Calculated properties

Calculations on tetragonal CoCu2Sn (P4mm, #99) with PW91 (remark: doubtful: it includes the strain energy of another functional's geometry) yield a ΔE_f of 0.2 eV per atom.

Calculations on monoclinic HfZrO4 (P21/c, #14) with DFT (PBE) (remark: doubtful: it includes the strain energy of another functional's geometry) yield a ΔE_f of -3.5 eV per atom.

Calculations on trigonal SiPdGe (P31m, #157) with DFT (PBE) yield a ΔE_f of -0.1 eV per atom.

Calculations on tetragonal InZrCN (P4/mmm, #123) with DFT (PBE) yield a ΔE_f of -0.1 eV per atom.